Simulation summary

HSE06//r²SCAN+rVV10 predicts that the removal of one surface atom as TiBr4(g) on HBr/TiO2(110) (rutile, 7.8 molecules nm⁻² adsorbed on the clean surface) (A = 1.15 nm² per surface cell) (remark: not checked against measurements; an upper bound; sensitive to the slab's thickness) has a removal energy (at the easiest site found, with any ligands taken from the surface) of 0.88 eV.
optB88-vdW//r²SCAN+rVV10 predicts that the reaction [C2H3O2]* + MoO2Cl2 → Cl* + [C2H3O2]MoO2Cl at a full inhibitor layer of acetic acid (bound by AcOH + OH* → C2H3O2* + H2O; 3.4 per nm²), less one molecule per cell, on amorphous WO3, OH coverage 4.1 nm⁻² (native WOx model) (slab cell with a surface area of 1.46 nm²) (remark: not checked against measurements; from a constrained structure, not a true saddle; one patch of a glass that a learned potential made) has a transition-state energy (relative to the separated reactants) of 1.16 eV and an activation barrier (from the adsorbed state) of 2.00 eV.
r²SCAN + spin-orbit coupling + Boltzmann transport with a constant relaxation time gives D022 TaPd3 (I4/mmm) (relaxed using the r2SCAN functional) (remark: the same calculation in r2SCAN missed its lab check on Hall coefficients for a constant mean free path) an ordinary weak-field Hall coefficient at 295 K (negative if electron-like) (field along a) of 1.70 ×10⁻¹⁰ m³/C, an ordinary weak-field Hall coefficient at 295 K (negative if electron-like) (field along c) of 3.77 ×10⁻¹⁰ m³/C and an ordinary weak-field Hall coefficient at 295 K (negative if electron-like) (averaged over directions) of 2.39 ×10⁻¹⁰ m³/C.
HSE06 ΔSCF on r²SCAN+rVV10 geometries gives a C atom (bonded to 3 H and Al, and to Al of the surface; one of 2 alike) of intact adsorbed AlMe2(OiPr) on bare α-Al2O3(0001) (coverage 0.73 per nm²) (remark: its lab check passed, but had no case like this; at best metastable, as a reacted form is lower) a core-level C 1s binding energy (from the vacuum level of the adsorbate-free surface, calibrated to one measured line) of 289.53 eV.